According to r2SCAN, N on O's site next to Ta on Hf's site in monoclinic HfO2 in P21/c (charge 0, on the O site with 4 Hf at 2.14 to 2.25 Å, atom: Hf with 6 O at 2.04 to 2.27 Å and 1 N at 2.17 Å, 2.2 Å from the defect) has a ground-state partial charge on hafnium from Bader analysis of 2.61 e and a Δq_Bader(Hf) relative to the pristine bulk of -0.04 e. At the r2SCAN level, fluorine incorporated on the oxygen sublattice adjacent to phosphorus incorporated on the silicon sublattice (FO–PSi) in hafnium orthosilicate in I41/amd, #141 (charge 0, atom: Hf with 7 O at 2.10 to 2.26 Å and 1 F at 2.20 Å, 2.2 Å from the defect) shows a ground-state partial charge on hafnium from Bader analysis of 2.77 e and a Δq_Bader(Hf) relative to the pristine bulk of 0.03 e.